Rh2Pd13 (P-1), Au substituting for Rh, 1 in 4 / DFT (r2SCAN) (remark: doubtful: a missing or small moment may come from starting with too little spin, or none) / total spin magnetic moment of the cell 0.000 μB / largest atomic spin magnetic moment 0.012 μB
Ba2OsHO6 (Cm, #8), Rb atom occupying a Ba lattice site (RbBa), substitution level 1/10 / DFT (r2SCAN) (remark: not the ground state) / total spin magnetic moment of the cell 4 μB / largest atomic spin magnetic moment 0.414 μB
UOS (P4/nmm), Br substituting for S, 1 in 8 / AM05+U / total spin magnetic moment of the cell 16.51 μB / largest atomic spin magnetic moment 2.099 μB
triclinic CaGe2O5, Na atom occupying a Ge lattice site (NaGe) (site 1 of 3), substitution level 1/8 / r2SCAN+D3(BJ)-ATM / total spin magnetic moment of the cell 3 μB / largest atomic spin magnetic moment 0.753 μB
D03-ordered triiron aluminide, Ge atom occupying an Al lattice site (GeAl), substitution level 1/8 / MVS (remark: doubtful) / total spin magnetic moment of the cell 61.54 μB
In4Ga3P6As (Imm2, #44), neutral In monovacancy (VIn) (site 2 of 4), 28-atom host supercell / r2SCAN+D3(BJ) (remark: doubtful: the moment doesn't fit the electron count, so bands are partly filled on this k-mesh) / total spin magnetic moment of the cell 1.344 μB / largest atomic spin magnetic moment 0.215 μB
ordered CdSe0.5Te0.5 (P3m1, #156), Bi atom occupying a Cd lattice site (BiCd) (next to 1 Se and 3 Te), substitution level 1/16 / DFT-PBEsol (remark: doubtful: the moment doesn't fit the electron count, so bands are partly filled on this k-mesh) / total spin magnetic moment of the cell 0.546 μB / largest atomic spin magnetic moment 0.109 μB
delafossite copper(I) gallium oxide, Cr atom occupying a Cu lattice site (CrCu), 25% Cr doping / OFR2 / total spin magnetic moment of the cell 4.984 μB / largest atomic spin magnetic moment 3.957 μB
MnBi2S4 (C2/m, #12), neutral Bi monovacancy (VBi) (7-fold site), 28-atom host supercell / DFT-PBEsol (remark: not the ground state) / total spin magnetic moment of the cell 17 μB / largest atomic spin magnetic moment 4.023 μB
Pb3O4 (P42/mbc), Cr substituting for Pb (6-fold site), 1 in 12 / DFT (r2SCAN) / total spin magnetic moment of the cell 2 μB / largest atomic spin magnetic moment 1.839 μB
InGa7P7As (Cm, #8), neutral As self-interstitial (As_{i}), 32-atom host supercell / r2SCAN+rVV10 / total spin magnetic moment of the cell 1 μB / largest atomic spin magnetic moment 0.140 μB
monoclinic InVO4 (C2/m), Nb substituting for In (site 2 of 2), 1 in 4 / vdW-DF2 / total spin magnetic moment of the cell 2 μB / largest atomic spin magnetic moment 0.635 μB
Sr2Mn2OSe2F2 (I4/mmm, #139), Cl atom occupying a Se lattice site (ClSe), substitution level 1/8 / r2SCAN+rVV10 (remark: doubtful) / total spin magnetic moment of the cell 0.000 μB / largest atomic spin magnetic moment 4.086 μB
NiSe2O5 (nickel(II) diselenite) (C2/c, #15), neutral O monovacancy (VO) (site 2 of 3), 32-atom host supercell / r2SCAN+rVV10 / total spin magnetic moment of the cell 0.000 μB / largest atomic spin magnetic moment 1.696 μB
MgCd3Zn2O6 (Pm, #6), Cu atom occupying a Zn lattice site (CuZn) (site 1 of 2), substitution level 1/4 / r2SCAN+rVV10 / total spin magnetic moment of the cell 1 μB / largest atomic spin magnetic moment 0.646 μB
ilmenite-type magnesium titanium trioxide, Cd atom occupying a Ti lattice site (CdTi), 25% Cd doping / LDA (VWN) / total spin magnetic moment of the cell 2 μB / largest atomic spin magnetic moment 0.398 μB
Li4HF3 (Pm-3m, #221), neutral H monovacancy (VH), 32-atom host supercell / DFT (LDA) / total spin magnetic moment of the cell 1 μB / largest atomic spin magnetic moment 0.030 μB
HgMnO3 (R-3, #148), neutral Mn-on-Hg antisite (MnHg), 30-atom host supercell / DFT (r2SCAN) / total spin magnetic moment of the cell 5 μB / largest atomic spin magnetic moment 4.221 μB
Cs2LaBiSe4 (P2/m, #10), Zn atom occupying a Bi lattice site (ZnBi), substitution level 1/4 / DFT-PBEsol (remark: doubtful) / total spin magnetic moment of the cell 0.096 μB / largest atomic spin magnetic moment 0.022 μB
monoclinic indium orthotantalate, Pd atom occupying a Ta lattice site (PdTa), substitution level 1/4 / r2SCAN+D3(BJ)-ATM / total spin magnetic moment of the cell 1 μB / largest atomic spin magnetic moment 0.287 μB
Cu2ZnGeTe4 (I-42m), Co substituting for Zn, 1 in 4 / N12-SX / total spin magnetic moment of the cell 3 μB / largest atomic spin magnetic moment 2.167 μB
Ba2CuO2F (R-3m), neutral Ba vacancy, 42-atom cell / sX-LDA / total spin magnetic moment of the cell 2 μB / largest atomic spin magnetic moment 0.493 μB
K2NiF4-type dibarium stannate, Rb atom occupying a Ba lattice site (RbBa), substitution level 1/10 / mBEEF / total spin magnetic moment of the cell 1 μB / largest atomic spin magnetic moment 0.110 μB
GdTaO4 (P2/c), Te substituting for Ta, 1 in 4 / PBEsol+SOC (remark: doubtful) / total spin magnetic moment of the cell 26.82 μB / largest atomic spin magnetic moment 6.733 μB / largest single-atom μ_orb (magnitude) 0.017 μB
MgCd2S3 (Cm, #8), neutral Mg monovacancy (VMg) (site 2 of 2), 36-atom host supercell / optPBE-vdW (remark: doubtful: the moment doesn't fit the electron count, so bands are partly filled on this k-mesh) / total spin magnetic moment of the cell 1.515 μB / largest atomic spin magnetic moment 0.184 μB
WO3 (Pm-3m), Cu substituting for W, 6.25% Cu / DFT (r2SCAN) (remark: doubtful) / total spin magnetic moment of the cell 5 μB / largest atomic spin magnetic moment 1.161 μB
TiAl2Cl8 (C2/c, #15), Ta atom occupying a Ti lattice site (TaTi), substitution level 1/4 / rVV10 / total spin magnetic moment of the cell 9 μB / largest atomic spin magnetic moment 1.784 μB
WSeS (tungsten sulfide selenide) (P-6m2, #187), neutral W-on-S antisite (WS), 24-atom host supercell / r2SCAN+rVV10 / total spin magnetic moment of the cell 2.003 μB / largest atomic spin magnetic moment 1.504 μB
stannite Cu2ZnSiTe4, Fe atom occupying a Cu lattice site (FeCu), substitution level 1/8 / TM / total spin magnetic moment of the cell 3.005 μB / largest atomic spin magnetic moment 2.620 μB
La2Se3 (P21/m), As substituting for Se (4-fold site), 1 in 24 / TASK / total spin magnetic moment of the cell 1 μB / largest atomic spin magnetic moment 0.312 μB
Cu3N (Pm-3m), Ti substituting for Cu, 1 in 24 / r2SCAN+rVV10 (remark: doubtful: the moment doesn't fit the electron count, so bands are partly filled on this k-mesh) / total spin magnetic moment of the cell 1.599 μB / largest atomic spin magnetic moment 0.770 μB
InGeS3, Zn substituting for In in a sheet, 1 in 8 / r2SCAN+D3(BJ)-ATM / total spin magnetic moment of the cell 1 μB / largest atomic spin magnetic moment 0.043 μB